Computed values

Calculations on BaAu6Sn2 (space group P4/mmm) with DFT-r2SCAN yield a states at Fermi level with spin-orbit coupling of 0.27 per eV per atom.
Calculations on IrRhScSi2 (space group I-4m2) with DFT-r2SCAN yield a states at Fermi level with spin-orbit coupling of 0.40 per eV per atom and a cohesive energy with spin-orbit coupling of 6.06 eV/atom.
Calculations on Ac6SbO12 (space group R-3) with DFT-r2SCAN yield a states at Fermi level with spin-orbit coupling of 0.64 per eV per atom.
Calculations on AuMn4Ti5 (space group P4/mmm) with DFT-r2SCAN yield a states at Fermi level with spin-orbit coupling of 0.68 per eV per atom.